DFT results

Calculations on N at the Se position (NSe) in 2H-tungsten(IV) selenide (2H polytype, at the measured lattice, charge -1, atom: W with 1 N at 2.02 Å and 5 Se at 2.54 to 2.55 Å, 2.0 Å from the defect) with HSE06 ΔSCF on r2SCAN geometries (remark: such values missed their lab check, which had only other elements) yield a W 4f BE shift vs. pristine crystal of -0.27 eV. With PBEsol ΔSCF on r2SCAN geometries, we obtain for N on O's site next to W on In's site in bixbyite In2O3 (Ia-3) (charge +2, on the In site with 6 O at 2.13 to 2.23 Å, atom: W with 1 N at 1.80 Å and 5 O at 1.91 to 2.30 Å, part of the defect) (remark: such values missed their lab check, which had only other elements) a W 4f core-level shift with respect to W_In in the +3 charge state of -1.09 eV. Calculations on the vacancy-vacancy pair (VS–VS) in 2H-tungsten(IV) sulfide (P6₃/mmc, No. 194) (2H polytype, at the measured lattice, charge 0, atom: W with 4 S at 2.39 Å and 2 W at 2.83 Å, 2.3 Å from the defect) with HSE06 ΔSCF on r2SCAN geometries (remark: such values missed their lab check, which had only other elements) yield a W 4f BE shift vs. pristine crystal of -0.10 eV. Calculations on a W atom (bonded to 2 O at 2.08 to 2.09 Å and 9 W at 2.70 to 3.23 Å; bonded to the added O; in the electrode's outer plane) at interstitial O (1.5 Å into the monoclinic HfO2(010) from the electrode's outer plane) in a stack of monoclinic-phase HfO₂(010) capacitor with W(110) electrodes and 5.6 excess O atoms per nm² with PBEsol ΔSCF on r2SCAN geometries (remark: atoms' shifts narrowly missed their lab check; one small model of the interface) yield a W 4f core-level shift relative to the same atom in the defect-free structure of 0.38 eV, a contribution of initial-state effects to the tungsten 4f XPS shift compared with the same atom without the defect of 0.39 eV and a final-state relaxation contribution to the W 4f BE shift vs. the same atom with no defect of -0.01 eV.